[r2SCAN + dilute-defect thermodynamics] Ni5Al3 [Cmmm, #65], 0.2 at.% excess Ni, with the a axis shorter than b (remark: this method missed its lab check on diffusion in compounds): Q_eff (E_f + E_m) for diffusion via Ni vacancies, ∥ a, 300 °C = 2.67 eV, effective diffusion activation energy E_a at 300 °C, Ni self-interstitial mechanism, a direction, sum of formation and migration energies = 4.20 eV